First-principles data

We ran DFT-PBEsol on MoRh5 (space group P-62m) and found that its heat of formation is -0.18 eV atom⁻¹.

We ran PET-OMAD-S (machine-learned potential) on ordered Zr2Al0.5Ga0.5 (space group I422, No. 97) and found that its lowest zone-center optical phonon frequency (negative if imaginary) is 88.26 1/cm.

We ran DFT-r2SCAN on Y2Co2CSi2 (space group C2/m, No. 12) (pressurized to 1.5 GPa) and found that its lowest zone-center optical phonon frequency (negative if imaginary) is 154.4 1/cm.

When η-Hf3N2 (space group R-3m) (at 4.5 GPa) is calculated with revTPSS, the calculated VBM–CBM gap is 0.00 eV.

We ran optB88-vdW on Li3MoS3F3 (space group R3) and found that its calculated minimum direct band gap is 0.855 eV.

When CaMg3 (space group Fm-3m, No. 225) is calculated with DFT-HSE06 (remark: doubtful: it includes the strain energy of another functional's geometry), the heat of formation is -0.04 eV atom⁻¹.

We ran DFT-PBEsol on Cs3RbAu2Bi2 (space group Pm) and found that its K0 is 13 GPa.

We ran DFT (LDA) on ZrPtS3Te (space group P3m1, No. 156) ((0001) biaxial strain, ε = +1%) and found that its average DOS within approximately ±0.2 eV of the Fermi level is 0.238 states/eV per atom, its strain-induced change in total energy is 1.759 meV per atom and its ⟨σ∥⟩ (tension positive) is 1.463 GPa.